Calculated properties

Within r2SCAN+rVV10 with HSE06 band edges, an Ag-on-Mg antisite defect (AgMg) in AgMg₂InSe₄ (Cm) (site 2a at 0.23 0 0.58) (remark: further charges may be stable) is found to have a number of unpaired spins in charge state 0 of 1 and a number of unpaired spins in charge state -1 of 0.00.
Mg on Li's site in LiCuO (I4/mmm) was studied in r2SCAN with HSE06 band edges, where its number of unpaired spins in charge state +1 equals 0.00 and its number of unpaired spins in charge state 0 equals 1.
Within r2SCAN with HSE06 band edges, the Ba self-interstitial (Baᵢ) in Ba₃Ti₂O₇ (Fmm2) (remark: further charges may be stable) is found to have a number of unpaired spins in charge state +2 of 0.00 and a number of unpaired spins in charge state +1 of 1.
A substitutional Ga impurity at the Ge site (GaGe) in Cs₂GeCl₆ (Fm3̄m) was studied in r2SCAN+rVV10 with HSE06 band edges, where its number of unpaired spins in charge state +1 equals 0.00, its number of unpaired spins in charge state 0 equals 1 and its number of unpaired spins in charge state -1 equals 0.00.